First-principles data

1. BiCdO2Br [Amm2]: r²SCAN+D4 density 7.21 g/cm3, formation energy ΔE_cp relative to the most competing phases 14 meV atom⁻¹
2. Cs18Br19 [P2/m], face: (3 1 0): r²SCAN+rVV10, with faces that a learned potential relaxed and DFT didn't 5 nm particle formation energy from slabs optimized with a machine learning potential rather than DFT -1.934 eV atom⁻¹